{"formula": "aqueous cleavage of the Si-O bond of Si(CH3)(OH)2-OSiH3 (a cluster model of a low-k organosilicate) by water (helped by acetic acid)", "case": "3 further explicit waters, etchant at 1 mol/L, associative path", "xc": "ωB97M-V/SMD//B3LYP-D4", "remark": "this method missed its lab check", "electronic energy of the entrance-channel complex relative to the separated-reactant asymptote [kJ mol⁻¹]": -47.9, "Eel(TS1, Si-O formation) − Eel(separated reactants) [kJ mol⁻¹]": 3.7, "Eel(adduct intermediate) − Eel(separated reactants) [kJ mol⁻¹]": -0.8, "electronic energy of TS2 (Si–O bond cleavage and 2 H transfers) relative to separated reactants [kJ mol⁻¹]": 37.6, "electronic energy of the exit-channel complex relative to the separated-reactant asymptote [kJ mol⁻¹]": -37.5}